Computed values

According to DFT (r2SCAN), tetragonal Ga8Ni4La [I4/mmm] has an average Bader charge of La of 1.36 e, an average Bader charge of Ni of -0.39 e and an average Bader charge of Ga of 0.03 e.
At the r2SCAN+rVV10 level, monoclinic ScLa4S7 [Cm] shows an average Bader charge of La of 1.86 e, an average Bader charge of Sc of 1.83 e and an average Bader charge of S of -1.32 e.
At the DFT (r2SCAN) level, Hf2CoRh [P4/mmm] shows an average Bader charge of Hf of 1.48 e, an average Bader charge of Co of -1.30 e and an average Bader charge of Rh of -1.66 e.
According to DFT (r2SCAN), cubic Zn13Yb [Fm-3c] has an average Bader charge of Yb of 1.44 e and an average Bader charge of Zn of -0.11 e.
According to DFT (r2SCAN), BaSn2F6 [C2/c] has an average Bader charge of Ba of 1.75 e, an average Bader charge of Sn of 1.55 e and an average Bader charge of F of -0.81 e.
According to DFT (r2SCAN), CsNbO3 [P-1] has an average Bader charge of Cs of 0.88 e, an average Bader charge of Nb of 2.79 e and an average Bader charge of O of -1.22 e.
According to r2SCAN+U+rVV10, monoclinic Mn2KCsBr6 [C2/c] has an average Bader charge of Cs of 0.86 e, an average Bader charge of K of 0.84 e, an average Bader charge of Mn of 1.32 e and an average Bader charge of Br of -0.72 e.
At the DFT (r2SCAN) level, hexagonal Sc2Se3O9 [P63/m] shows an average Bader charge of Sc of 2.17 e, an average Bader charge of Se of 2.14 e and an average Bader charge of O of -1.20 e.
At the r2SCAN+rVV10 level, monoclinic SnHPO3 [Cc] shows an average Bader charge of Sn of 1.51 e, an average Bader charge of H of -0.59 e, an average Bader charge of P of 3.67 e and an average Bader charge of O of -1.53 e.
According to DFT (r2SCAN), Mg2PdF8 [C2/m] has an average Bader charge of Mg of 1.80 e, an average Bader charge of Pd of 1.95 e and an average Bader charge of F of -0.70 e.
According to DFT (r2SCAN), orthorhombic ScO [Pmmn] has an average Bader charge of Sc of 1.47 e and an average Bader charge of O of -1.47 e.
According to r2SCAN+rVV10, orthorhombic Fe2NiTe2 [Ibam] has an average Bader charge of Ni of -0.15 e, an average Bader charge of Fe of 0.49 e and an average Bader charge of Te of -0.42 e.
According to r2SCAN+rVV10, monoclinic Al4InAgTe8 [C2] has an average Bader charge of Ag of 0.12 e, an average Bader charge of In of 0.83 e, an average Bader charge of Al of 1.97 e and an average Bader charge of Te of -1.10 e.
At the r2SCAN+rVV10 level, monoclinic SnTlIF2 [P21/m] shows an average Bader charge of Tl of 0.69 e, an average Bader charge of Sn of 1.50 e, an average Bader charge of I of -0.59 e and an average Bader charge of F of -0.80 e.
At the DFT (r2SCAN) level, tetragonal Ga8PtMg2 [P4/mmm] shows an average Bader charge of Mg of 1.60 e, an average Bader charge of Pt of -1.37 e and an average Bader charge of Ga of -0.23 e.
According to r2SCAN+rVV10, monoclinic AgRb2Cl7 [C2/m] has an average Bader charge of Rb of 0.88 e, an average Bader charge of Ag of 0.91 e and an average Bader charge of Cl of -0.38 e.